GGA-PBEsol predicts that an Al-on-Si substitution (AlSi) (8-fold site) in PdPt3Ge2Si2 (Pm, No. 6) (on 1 of 8 sublattice sites) has a density of states within about 0.4 eV of the Fermi level of 0.254 states/eV per atom.
GGA-PBEsol predicts that a C-on-N substitution (CN) in rock-salt HfN (on 1 of 16 sublattice sites) has a density of states within about 0.4 eV of the Fermi level of 0.288 states/eV per atom.
GGA-PBE predicts that a neutral Zr vacancy (VZr) in Ti2ZrHfN4 (Pmm2, No. 25) (32-site supercell) has a density of states within about 0.4 eV of the Fermi level of 0.309 states/eV per atom.
r2SCAN+D3(BJ)-ATM+SOC gives Zn substituting for Ga (site 2 of 2) in BaGa2 (P4/nmm) (1 in 16) a density of states within about 0.4 eV of the Fermi level of 0.300 states/eV per atom.
GGA-PBEsol gives Nb2TaN3 (Amm2, No. 38) a density of states within about 0.4 eV of the Fermi level of 0.143 states/eV per atom.
revPBE predicts that Se substituting for P in BaMn2P2 (I4/mmm) (1 in 10) has a density of states within about 0.4 eV of the Fermi level of 0.686 states/eV per atom, a spin polarisation near the Fermi level of -30.56 %, a net spin moment of the cell of 14.81 μB and a largest spin moment on one atom of 1.543 μB.
DFT-LDA gives a neutral Ge vacancy (VGe) (site 2 of 9) in ordered Sn0.25Ge0.75 (P3m1, No. 156) (36-site supercell) a density of states within about 0.4 eV of the Fermi level of 0.236 states/eV per atom.
GGA-PBE gives Sn2GeC (P-4m2) a density of states within about 0.4 eV of the Fermi level of 0.197 states/eV per atom, a highest zone-centre vibration of the computed cell of 451.1 cm⁻¹ and an energy of mixing from SnGe and SnC in the F-43m structure of 232.4 meV/atom.
PBEsol+D3(BJ) predicts that Ga6As2PSb3 (P31m) has a density of states within about 0.4 eV of the Fermi level of 0.069 states/eV per atom.
TPSS gives L12 FePt3 (remark: not the ground state; doubtful) a density of states within about 0.4 eV of the Fermi level of 0.981 states/eV per atom and a spin polarisation near the Fermi level of -32.69 %.
revPBE predicts that a neutral N vacancy (site 1 of 2) in β-V2N (P-31m) (27-atom cell) has a density of states within about 0.4 eV of the Fermi level of 0.669 states/eV per atom.
GGA-PBE gives a Si-on-Ge substitution (SiGe) in Al3Pd4Ge (R3, No. 146) (on 1 of 4 sublattice sites) a density of states within about 0.4 eV of the Fermi level of 0.219 states/eV per atom.
r2SCAN+SOC predicts that a neutral Nb-on-Ta antisite in TaNbAl6 (Cmmm) (under -0.75% of biaxial strain in the (010) plane ({001} on the underlying tetragonal axes), 32-atom cell) has a density of states within about 0.4 eV of the Fermi level of 0.133 states/eV per atom.
GGA-PBE gives a neutral Si vacancy (VSi) in MoSiC2 (P63mc, No. 186) (32-site supercell) (remark: doubtful: the average over energy may be far from the value at the Fermi level itself, and can even change the other way) a density of states within about 0.4 eV of the Fermi level of 0.412 states/eV per atom.
GGA-PBEsol predicts that an I-on-S substitution (IS) (next to 3 Ta) in WTaS4 (P-6m2, No. 187) (on 1 of 16 sublattice sites) has a density of states within about 0.4 eV of the Fermi level of 0.248 states/eV per atom.
GGA-PBEsol gives an As-on-Ge substitution (AsGe) (site 1 of 2) in ordered Ge0.4Sn0.6 (C2/m, No. 12) (on 1 of 12 sublattice sites) a density of states within about 0.4 eV of the Fermi level of 0.226 states/eV per atom.
r2SCAN+D3(BJ)-ATM predicts that TaSiC2 (P3m1, No. 156) has a density of states within about 0.4 eV of the Fermi level of 0.221 states/eV per atom.
rev-vdW-DF2 predicts that a La-on-Y substitution (LaY) in cubic Laves phase Al2Y (on 1 of 8 sublattice sites) (remark: doubtful) has a density of states within about 0.4 eV of the Fermi level of 0.507 states/eV per atom.
GGA-PBEsol gives ordered Ta0.2Nb0.8N (Amm2, No. 38) a density of states within about 0.4 eV of the Fermi level of 0.146 states/eV per atom.
r2SCAN meta-GGA gives a neutral Hf antisite on the Ti site (HfTi) in Ga3Ti2Hf3 (P63/mcm, No. 193) (32-site supercell) a density of states within about 0.4 eV of the Fermi level of 0.626 states/eV per atom and a spin polarisation near the Fermi level of -7.98 %.
DFT-LDA predicts that a Sn-on-Al substitution (SnAl) in MoSi2-type AlCr2 (on 1 of 9 sublattice sites) has a density of states within about 0.4 eV of the Fermi level of 0.797 states/eV per atom.
GGA-PBEsol predicts that Sn substituting for Mo in WMoN2 (Pmm2) (1 in 8) has a density of states within about 0.4 eV of the Fermi level of 0.520 states/eV per atom.
DFT-LDA predicts that a Mg-on-Sn substitution (MgSn) in ordered Si0.5Ge0.25Sn0.25 (R3m, No. 160) (on 1 of 7 sublattice sites) has a density of states within about 0.4 eV of the Fermi level of 0.164 states/eV per atom.
GGA-PBEsol gives a neutral O interstitial defect (O_i) in NbTaCN (P3m1, No. 156) (36-site supercell) a density of states within about 0.4 eV of the Fermi level of 0.452 states/eV per atom.